{"compound": "beta-gallium(III) nitride", "system": "+1.2% equibiaxial strain in (001)", "method": "GFN1-xTB (tight binding)", "total energy per atom referenced to zero strain [meV per atom]": 1.716, "average in-plane stress (tensile positive) [GPa]": 1.745}